Simulation summary

* dissociation of adsorbed SiClI2 into adsorbed SiClI and adsorbed I on the Si-terminated (021) surface of C49-TiSi2 (indexed with a < c < b): harmonic transition-state theory on RPBE//rev-vdW-DF2 (remark: the surface itself rearranges; an adsorbate has partly split; further bonds break past the saddle) log10 of the forward rate constant in s⁻¹ (200 °C) 11.4, log10 of the forward rate constant in s⁻¹ (300 °C) 11.5, log10 of the forward rate constant in s⁻¹ (400 °C) 11.7
* reaction Ru(cymene)(tmm)* → Ru(cyclo[C(CH(CH3)2)CHCHC(CH2)CHCH])(tmm)* + H* on Ru(0001) precovered with 10.1 H per nm², 1.59 nm² cell, cymene: p-cymene, tmm: trimethylenemethane: harmonic transition-state theory on rev-vdW-DF2 (remark: this method missed its lab check on clean surfaces' barriers; the search may have missed a lower arrangement of the layer; may be too fast, as any rise to the separated fragments isn't counted) log10 of the forward rate constant in s⁻¹ (200 °C) 10.8, log10 of the forward rate constant in s⁻¹ (300 °C) 11.2, log10 of the forward rate constant in s⁻¹ (400 °C) 11.5
* dissociation of adsorbed MoOCl3 into adsorbed MoCl3 and O on Zn-precovered Mo(110) (14.3 Zn atoms per nm²), 1.12 nm² cell: harmonic transition-state theory on rev-vdW-DF2 (remark: this method missed its lab check on clean surfaces' barriers; may be too fast, as any rise to the separated fragments isn't counted) log10 of the forward rate constant in s⁻¹ (200 °C) -5.3, log10 of the forward rate constant in s⁻¹ (300 °C) -2.1, log10 of the forward rate constant in s⁻¹ (400 °C) 0.1, log10 of the reaction probability per collision from the gas (300 °C) -5.3
* reaction Ni(tmeda)Cl* → Ni(tmeda)* + Cl* on Ni/Si-terminated NiSi(010) (axes b < a < c), tmeda: tetramethylethylenediamine: harmonic transition-state theory on r2SCAN+rVV10//rev-vdW-DF2 (remark: the same calculation in rev-vdW-DF2 missed its lab check on barriers; only an estimate, as no saddle converged) log10 of the forward rate constant in s⁻¹ (200 °C) 9.3, log10 of the forward rate constant in s⁻¹ (300 °C) 9.9, log10 of the forward rate constant in s⁻¹ (400 °C) 10.3, log10 of the backward rate constant in s⁻¹ (300 °C, per site at unit coverages) 2.8